Computed values

anatase titanium dioxide [I41/amd], Ti-site Bi, 1/10 substitution / HSE06 / theoretical widest DOS gap near the Fermi level EF: 1.884 eV / theoretical energy gap between occupied and unoccupied states: 0.900 eV / net magnetic moment of the simulation cell (spin only): 1 Bohr magnetons / highest spin moment of any atom: 0.167 Bohr magnetons; vs lab value: undoped TiO2 (anatase, I41/amd): band gap 3.2 eV
Cd7HgS4Se4 [P1], neutral Se monovacancy (site 2 of 4), 32-site supercell / AK13 / theoretical widest DOS gap near the Fermi level EF: 1.777 eV / theoretical energy gap between occupied and unoccupied states: 1.777 eV
Rb2NaAsF6 [Fm-3m] / HSE06 / theoretical widest DOS gap near the Fermi level EF: 5.986 eV / theoretical energy gap between occupied and unoccupied states: 5.986 eV
ordered InSe0.5S0.5 [P3m1], Se-site As (site 2 of 3), 1/9 substitution / HSE06+D3(BJ) / theoretical widest DOS gap near the Fermi level EF: 0.513 eV / theoretical energy gap between occupied and unoccupied states: 0.243 eV / net magnetic moment of the simulation cell (spin only): 1 Bohr magnetons / highest spin moment of any atom: 0.327 Bohr magnetons
KCd2Zn2As3 (potassium cadmium zinc arsenide) [R-3m], As-site P (4-fold site), 1/12 substitution / CAM-B3LYP / theoretical widest DOS gap near the Fermi level EF: 2.678 eV / theoretical energy gap between occupied and unoccupied states: 2.678 eV
SrSc2TiO6 (strontium scandium titanium oxide) [Pmn21] / HSEsol / theoretical widest DOS gap near the Fermi level EF: 4.888 eV / theoretical energy gap between occupied and unoccupied states: 4.888 eV
NaLa2NbO6 (sodium lanthanum niobium oxide) [R3] / HSE06 / theoretical widest DOS gap near the Fermi level EF: 5.336 eV / theoretical energy gap between occupied and unoccupied states: 5.336 eV
ordered Ge0.2Si0.8 [I41/a], Ge-site Sb, 1/8 substitution / r2SCAN+SOC / theoretical widest DOS gap near the Fermi level EF: 0.702 eV / theoretical energy gap between occupied and unoccupied states: 0.000 eV; vs lab value: Ge0.2Si0.8 (alloy, amorphous): optical gap 1.62 eV (film, hydrogenated (a-Si1-xGex:H), glow discharge)
PdGeS3 [C2/m] / HSE06 / theoretical widest DOS gap near the Fermi level EF: 2.220 eV / theoretical energy gap between occupied and unoccupied states: 2.220 eV
SrLa2SnO6 (strontium lanthanum tin oxide) [R-3], Sr-site Ba, 1/4 substitution / HSE06 / theoretical widest DOS gap near the Fermi level EF: 5.184 eV / theoretical energy gap between occupied and unoccupied states: 5.184 eV
Ni2FeTaO6 [R3], S substituting for O (site 1 of 2), 1 in 24 / r2SCAN+rVV10 / theoretical widest DOS gap near the Fermi level EF: 1.077 eV / theoretical energy gap between occupied and unoccupied states: 1.077 eV
CoOsF6 (cobalt osmium fluoride) [R-3], Co-site Zn, 1/4 substitution / r²SCAN / theoretical widest DOS gap near the Fermi level EF: 0.509 eV / theoretical energy gap between occupied and unoccupied states: 0.394 eV